crystal & system & functional & net spin on the atom (in its Voronoi cell) [electrons] \\
\hline
low quartz (silicon(IV) oxide) & $\mathrm{Cu_{i}}$–$\mathrm{Sn_{Si}}$, charge +2, spin 1/2, about C1 symmetry, nucleus: O with 2 Si at 1.65 to 1.67 Å and 1 Cu at 2.22 Å, 2.22 Å from the atom with the most spin & r2SCAN on HSE06 geometries & 0.043 \\